DFT results

H_i near the SiO2/Al0.25Ga0.75N interfaces (polar faces of Al0.25Ga0.75N), interface 2: SiO2 on the (000-1) N-terminated face of Al0.25Ga0.75N, site 2.6 Å into the Al0.25Ga0.75N, bonded to 1 N at q = +1, to 3 Al at q = -1 / TASK (remark: one site in one model; a metastable level in HSE06; the H stays a proton, with its electrons on the stack's own atoms; the same calculation in HSE06 missed its lab check) / transition level above valence band of Al0.25Ga0.75N (+1/0): 3.53 eV